β-phase Ga₂O₃ (C2/m) at a doping level of 1.6×10²¹ cm⁻³ (Sn substituting for 4.17% of the Ga atoms), periodic array of neutral dopants, site beside 6 O, at the undoped r2SCAN lattice, site symmetry m, no spin-orbit coupling | LAK on r2SCAN geometries (remark: not checked against measurements) | band velocity at the Fermi surface normalized to the undoped band's (corrected for the dopant array's band folding) 1 | Fermi-surface spectral weight of the unfolded band 96 % | Sn contribution to the band at the Fermi level 6.3 % | wavefunction weight of the undoped band on the replaced atom at k_F 2.1 %
gas-phase reaction Ga(dmae) → Ga + dmae, dmae: 2-dimethylaminoethoxo | a collision-limit estimate on ωB97M-V//PBE0-D3(BJ) (remark: not checked against measurements) | log10(k∞,max/s⁻¹) at 200 °C -30.0 | log10(k∞,max/s⁻¹) at 300 °C -21.7 | log10(k∞,max/s⁻¹) at 400 °C -16.0
hydroxylated m-ZrO₂(1̄11) with 4.5 bridging OH/nm², Mo(CO)6 adsorbed, 1.33 nm² cell | transition-state theory on rev-vdW-DF2//r2SCAN+rVV10 (remark: not checked against measurements) | log10 of the molecular desorption rate constant in s⁻¹ at 150 °C 12.3
the aqueous equilibrium [B(OH)4]⁻ + C3H4O4 ⇌ [B(C3H2O4)(OH)2]⁻ + 2 H2O, ligand, in any protonation state: malonate | ωB97M-V/SMD//B3LYP-D4 with 12 explicit outer waters (remark: not checked against measurements, and ωB97M-V/SMD's mean absolute error on binding constants is 1.8 log units) | log K_eq at 25 °C 7.6 | standard reaction free energy ΔG° at 25 °C -43.4 kJ/mol
GaN (wurtzite), Mg content 25% and Hf content 25% of cation sites, stress-free, one quasi-random Ga24Mg12Hf12N48 cell, lowest unconstrained path found for polarization reversal in 48 formula units | r2SCAN (remark: not checked against measurements) | switching barrier E_b 68.5 meV per formula unit
Ru in place of one Ni atom 2.1 Å below the Al/Ni-terminated NiAl(110) surface | rev-vdW-DF2 | perpendicular height of ruthenium measured from the outermost atoms of the clean surface -2.14 Å | off-site displacement of Ru 0.01 Å | Ru–Al nearest-neighbour distance 2.51 Å | Ru–Ni nearest-neighbour distance 2.84 Å | Bader charge on Ru -2.54 e | maximum displacement of the host atoms 0.05 Å
gas-phase reaction MoH2Cp2 + SiCl(OSiH3)3 → MoH2CpCl + Si(OSiH3)3(cyclo[CHCHCHCHCH]), second reactant: a molecular model of a chloride; surface modeled: silica | transition-state theory with Eckart tunneling on ωB97M-V//ωB97X-D3(BJ) (remark: not checked against measurements) | common logarithm of the limiting high-pressure reaction probability per collision at 100 °C -35.4 | common logarithm of the limiting high-pressure reaction probability per collision at 200 °C -29.7 | common logarithm of the limiting high-pressure reaction probability per collision at 300 °C -25.9 | common logarithm of the limiting high-pressure reaction probability per collision at 400 °C -23.2
P-for-Ni substitution at the (101) twin boundary of MnP-structure NiSi, 0.99 solute atoms per nm² | r2SCAN (remark: a lower structure may exist) | minimum P-Ni distance 2.20 Å | minimum P-Si distance 2.46 Å | Q_Bader of solute P -0.63 e | dilation normal to the GB plane relative to the clean GB 0.04 Å
gas-phase abstraction Ru(EtCp)(dmpd) + OH → Ru(cyclo[C(CHCH3)CHCHCHCH])(dmpd) + H2O, dmpd: 2,4-dimethylpentadienyl | ωB97X-D3(BJ) | reaction entropy ΔS_r (298 K, 1 bar) 23.2 J/(mol K) | zero-point energy difference (products minus reactants) -4.9 kJ/mol
InP (F-43m) with S on 3.7% of the P sites (7.3×10²⁰ cm⁻³), periodic array of neutral dopants, at the undoped r2SCAN+rVV10 lattice, no spin-orbit coupling | TASK on r2SCAN geometries (remark: not checked against measurements) | n/N_D 1
the gas-phase dissociative ionization e⁻ + AlMe2(SiH3) → AlMe(SiH3) + CH3⁺ + 2 e⁻ | ωB97M-V//ωB97X-D3(BJ) (remark: not checked against measurements) | thermochemical threshold at 0 K 13.26 eV
the gas-phase reaction Al(CH3CH(CH2)CH3)2(N(CH3)2) → Al(CH3CH(CH2)CH3)(N(CH3)2) + CH3CH(CH2)CH3 | a collision-limit estimate on PBE0-D3(BJ) with Lindemann falloff (remark: not checked against measurements) | decadic logarithm of the maximum rate coefficient in s⁻¹ at 300 °C in 100 Pa of N₂ -8.1
a layer of atomic H on the Ru(0001) surface, 15.7 H atoms/nm² | RPBE on rescaled rev-vdW-DF2 geometries (remark: the same calculation in rev-vdW-DF2 missed its lab check on pure metals) | mean adsorption energy per H atom (H taken from gaseous ½ H2, negative if exothermic) -0.41 eV
the gas-phase dissociative ionization e⁻ + Mo(NtBu) → Mo + NtBu⁺ (rearranged) + 2 e⁻ | B2GP-PLYP-D3(BJ)//ωB97X-D3(BJ) (remark: not checked against measurements; a ground state's spin is unsure; spin-contaminated) | thermochemical threshold at 0 K 9.73 eV
electron attachment to an isolated SiF(NH₂)₂ molecule with dissociation into neutral SiF(NH₂) and the NH₂⁻ anion | CCSD(T)//ωB97X-D3(BJ) (remark: not checked against measurements) | thermochemical threshold at 0 K 1.74 eV
an adlayer of chd on Al-terminated RuAl(100), 1.07 nm² cell, chd: 1,3-cyclohexadiene | optB88-vdW//rev-vdW-DF2 (remark: not checked against measurements; at best metastable in rev-vdW-DF2; a forced packing, past saturation) | average chemisorption or physisorption energy per adsorbate at 4.7 per nm², negative if bound -0.09 eV
the reaction AlH(Me-amd)* → AlH* + Me-amd* on Al/Sc-terminated Al3Sc(111), Me-amd: N,N'-dimethylacetamidinate | r2SCAN+rVV10//rev-vdW-DF2 (remark: the same calculation in rev-vdW-DF2 missed its lab check; DFT didn't follow the whole path) | E_a from the adsorbed reactant 0.66 eV
gaseous ZrMe, name: methylzirconium | ωB97X-D3(BJ) (remark: a ground state's spin is unsure) | zero-point vibrational energy (ZPVE) 0.890 eV | minimum harmonic frequency ω_min 322 1/cm | highest harmonic vibrational frequency 3100 1/cm
missing O atom with H added, near the boundary of amorphous SiO₂ on amorphous InGaZnO₄ (model 2), 6.6 Å into the amorphous InGaZnO4 from interface 1 | HISS (remark: one site in one model; the passivant doesn't stay bonded at the defect; not checked against measurements) | binding energy E_b referenced to an isolated H atom, positive for a bound state, with the defect charge unchanged at +1 3.88 eV
the reaction Ni(CH2CHCH2)(CH2CHCH)* → Ni(CH2CHCH2)* + CH2CHCH* on Ni(111) | harmonic transition-state theory on r2SCAN+rVV10//rev-vdW-DF2 (remark: the same calculation in rev-vdW-DF2 missed its lab check on barriers; the saddle has no imaginary mode on a rigid slab) | base-10 logarithm of the forward reaction rate constant in s⁻¹ at 200 °C 8.3 | base-10 logarithm of the forward reaction rate constant in s⁻¹ at 300 °C 8.9 | base-10 logarithm of the forward reaction rate constant in s⁻¹ at 400 °C 9.4 | log10(k_rev/s⁻¹) at 300 °C, per site at unit coverages 12.1
the aqueous cleavage of the Si-O bond of Si(OH)2F-OSi(OH)3 (a cluster model of SiO2) by two HF, 3 further explicit waters, etchant at 1 mol/L, its parts already together, associative path | PBE0-D3(BJ)/SMD//B3LYP-D4 (remark: this method missed its lab check; the change with temperature is unreliable) | base-10 logarithm of the per-bond Eyring rate in s⁻¹ at 80 °C and a pre-associated etchant concentration of 1 mol L⁻¹ 4.9
Ge [Fd-3m], Lomer edge dislocation, Burgers vector 1/2⟨110⟩, line along ⟨110⟩, glide plane (001), core structure: 5/7 ring, dipole array with cores 20 Å apart | r2SCAN (remark: not checked against measurements; the cell has little or no gap, so it may not be converged; the crystal between the cell's cores is strongly sheared) | d_min(Ge-Ge) at the core 2.37 Å | max. Ge-Ge bond length (dislocation core) 2.69 Å
isolated Al atom on free-standing monolayer 1H-MoS₂ containing a tilt grain boundary of misorientation angle 21.8° made of 5- and 7-membered rings with S-S homoelemental bonds, at its deepest site | r2SCAN+rVV10 | d_⊥ from the sheet mid-plane 0.01 Å | Bader charge of Al 2.16 e | shortest Al-S distance 2.26 Å | shortest Al-Mo distance 2.67 Å
gaseous In(OiPr)3, name: triisopropoxoindium | ωB97M-V//ωB97X-D3(BJ) | energy change of the cation on relaxation from the neutral geometry -0.83 eV
(0001) LaF₃, ligand transfer F* + BCl3 → Cl* + BFCl2, which hands Cl to a top La atom (originally bonded to 9 F), 1.33 nm² cell | ωB97M-V//r2SCAN+rVV10 (remark: not checked against measurements) | binding energy of the reactant on the surface before reaction (negative if bound) -1.40 eV | net reaction energy including product desorption, relative to the separated reactants -0.83 eV | energy of reaction from the isolated reactants to the adsorbed products, without desorption -1.32 eV | energy of the desorbed gaseous product relative to its adsorbed state 0.49 eV
Cl-terminated Si(001)-(2×1) with one subsurface P atom directly below the reaction site, reaction SiH4(g) + Cl* → H* + SiH3Cl(g) (exchange with a surface group; the two bonds swap partners) at a surface Si atom, 2.36 nm² cell | r2SCAN+rVV10 (remark: not checked against measurements) | activation energy from the adsorbed state 1.54 eV | E_TS − E(separated reactants) 1.41 eV | reverse reaction barrier relative to the adsorbed product state 1.21 eV
Ti(OiPr)4 adsorbed on 4H-SiC(0001), with one OH on each top Si atom, coverage 0.56 per nm², intact | RPBE-D3//r2SCAN+rVV10 (remark: not checked against measurements; an idealized termination) | electronic adsorption energy ΔE_ads, exothermic negative -0.99 eV
initially bare HfO₂(1̄11) (monoclinic phase), 10.7 O/nm² exchanged, 2 F in for every O out, removal of one surface atom as HfF4(g), 1.31 nm² cell | rev-vdW-DF2//r2SCAN+rVV10 (remark: not checked against measurements; a rebuilt layer, which a real surface needn't reach; an upper bound) | minimum removal energy over the sites sampled, any ligands coming from the surface 2.77 eV
electron attachment to an isolated IrCl(PF₃)₂ molecule with dissociation into neutral IrCl(PF₃) and the PF₃⁻ anion | B2GP-PLYP-D3(BJ)//ωB97X-D3(BJ) (remark: not checked against measurements; includes a large, rough spin-orbit shift) | thermochemical threshold at 0 K 3.25 eV
hexagonal tantalum diboride [P6/mmm], Cu at an interstitial site (Cuᵢ) | r2SCAN (remark: not checked against measurements; the ideal crystal is unstable in this method; it pushes an atom of B off its site) | impurity formation energy of Cu with μ_Cu = E_bulk(Cu) 5.84 eV
NbCl₅/Si(100)-(2×1) with OH and H on opposite ends of each dimer and every OH on the same side of the row, coverage 0.85 per nm², intact | RPBE-D3//r2SCAN+rVV10 (remark: not checked against measurements) | electronic adsorption energy ΔE_ads, exothermic negative -1.09 eV
amorphous SiO2 with one OH group to six Si (modelled as Si36O75H6), one HF molecule, at one cell's lowest site, centred 2.38 Å from the nearest atom of the undisturbed glass, closest contact H to O 1.56 Å | rev-vdW-DF2 on r2SCAN+rVV10 geometries (remark: not checked against measurements; the glass is a bond-switching model) | insertion energy (from the gas phase, negative when bound) -0.72 eV